{"formula": "Sc2NiSi", "sg": "Fm-3m", "xc": "r²SCAN+rVV10", "volume per atom [Å³ per atom]": 16.5}
{"formula": "Cs16Rb8La8H4OF42", "sg": "P1", "xc": "DFT-HSE06", "computed energy gap [eV]": 4.47}
{"formula": "RbIr4GaAl2Si", "sg": "P4/nmm", "xc": "DFT-r2SCAN", "volume per atom [Å³ per atom]": 19.4}
{"formula": "In8Bi", "sg": "I4/mmm", "case": "(211) surface", "xc": "r²SCAN+rVV10", "vacuum work function [eV]": 4.07}
{"formula": "CsZr6Te2", "sg": "I4/mmm", "xc": "DFT-PBEsol", "net magnetic moment μ [μB per atom]": 0.00}
{"formula": "Ge5O(AsO4)6", "sg": "R-3", "xc": "DFT-HSE06", "computed energy gap [eV]": 4.81}
{"formula": "CsIr3O6", "sg": "P63/mmc", "case": "NM calculation", "xc": "DFT-r2SCAN", "ΔHf [eV/atom]": -0.73}
{"formula": "Ba5Bi3", "sg": "P63/mcm", "xc": "r²SCAN+rVV10", "ΔHf [eV/atom]": -1.16}
{"formula": "Ac3Cu4Si4", "sg": "P-4m2", "xc": "DFT-r2SCAN", "shear modulus of elasticity [GPa]": 53, "modulus of elasticity [GPa]": 133}
{"formula": "CsTi2W5Si14N28", "sg": "Pm", "xc": "DFT-r2SCAN", "net magnetic moment μ [μB per atom]": 0.00}
{"formula": "Li2MgGeSe4", "sg": "I-4", "xc": "the study of doping limits (r²SCAN, against HSE06's band edges)", "p-type pinning level E_pin − E_VBM [eV]": 0.92, "CBM energy minus n-type Fermi-level pinning energy [eV]": 1.13, "lower of the n-type and p-type doping limits [eV]": 0.92}
{"formula": "Rh3BO6", "sg": "Pnma", "xc": "DFT-HSE06", "computed energy gap [eV]": 2.25}
{"formula": "La3InO6", "sg": "Cmc21", "xc": "r²SCAN+rVV10", "ρ [g cm⁻³]": 6.40, "energy relative to competing phases [meV atom⁻¹]": 42, "cohesive energy [eV/atom]": 6.50}
{"formula": "BaPbAl4O2(BO3)4", "sg": "R-3", "xc": "DFT-r2SCAN", "shear modulus of elasticity [GPa]": 31, "modulus of elasticity [GPa]": 84}
{"formula": "Nb5Si3B", "sg": "P63/mcm", "xc": "DFT-r2SCAN", "net magnetic moment μ [μB per atom]": 0.00}
{"formula": "galena (PbS)", "sg": "Fm-3m", "xc": "G0W0 from r²SCAN (with r²SCAN's spin-orbit coupling added)", "computed Eg^dir (G0W0+SOC) [eV]": 0.42, "computed G0W0+SOC direct–fundamental gap difference [eV]": 0.00}
{"formula": "reidite (ZrSiO4)", "experiment": "density = 5.16 g/cm³ (reidite, scheelite type)", "xc": "DFT-r2SCAN", "ρ [g cm⁻³]": 5.15, "energy relative to competing phases [meV atom⁻¹]": 69, "cohesive energy [eV/atom]": 6.95}
{"formula": "Sc9Co4Ga2Ge", "sg": "P4/mmm", "xc": "DFT-r2SCAN", "volume per atom [Å³ per atom]": 17.9}
{"formula": "CsHf4O7N", "sg": "C2/c", "xc": "DFT-PBEsol", "ΔHf [eV/atom]": -3.04}
{"formula": "In(SeO4)(OH)", "sg": "Pnma", "xc": "DFT-r2SCAN", "net magnetic moment μ [μB per atom]": 0.00}
{"formula": "In11GaGe6Te36", "sg": "P1", "case": "NM calculation", "xc": "r²SCAN+rVV10", "ΔHf [eV/atom]": -0.15}
{"formula": "Cd(OH)Cl", "sg": "P63mc", "case": "gap: G0W0, wavelength: 589, thickness: 500", "xc": "r²SCAN+rVV10", "computed Kane energy at the minimum direct band gap [eV]": 0.00}
{"formula": "Mn4O7", "sg": "R-3", "xc": "r²SCAN+U", "ρ [g cm⁻³]": 4.63, "energy relative to competing phases [meV atom⁻¹]": 49}
{"formula": "CoPt2Al2", "sg": "I4/mmm", "case": "(001) surface", "xc": "DFT-r2SCAN", "vacuum work function [eV]": 5.31}
{"formula": "Sn2NbO4", "sg": "P42/m", "xc": "a learned potential, on slabs that it relaxed and DFT didn't", "average surface energy of the equilibrium crystal shape from slabs relaxed with a machine-learned potential rather than DFT [J/m^2]": 0.70, "area fraction of the dominant facet family in the Wulff shape (MLIP-relaxed slabs, no DFT relaxation) [%]": 49, "equilibrium crystal shape (ECS) flatness (slabs relaxed by ML potential, not DFT)": 1, "equilibrium morphology elongation (slabs optimised with an ML potential, not with DFT)": 1.62, "Wulff particle sphericity Ψ (surface slabs relaxed by a machine-learning force field, not DFT)": 0.90}
{"formula": "Pt3B", "sg": "P6322", "case": "(0001) surface", "xc": "DFT-r2SCAN", "vacuum work function [eV]": 5.60}
{"formula": "O3-LiCrO2", "case": "(0001) surface", "xc": "DFT-r2SCAN", "IP [eV]": 2.34}
{"formula": "ZrIr", "sg": "Pnma", "xc": "DFT-r2SCAN", "ΔHf [eV/atom]": -0.95}
{"formula": "SrNb2Se4", "sg": "Pbcn", "case": "(100) surface", "xc": "r²SCAN+rVV10", "surface formation energy [J/m^2]": 0.86}
{"formula": "CdCl2", "sg": "R-3m", "xc": "r²SCAN+rVV10", "incompressibility [GPa]": 24}
{"formula": "La4YON4", "sg": "C2/m", "xc": "r²SCAN+rVV10", "volume per atom [Å³ per atom]": 17.3}
{"formula": "CaAs2O4", "sg": "P42/mbc", "xc": "DFT-r2SCAN", "shear modulus of elasticity [GPa]": 17, "modulus of elasticity [GPa]": 46}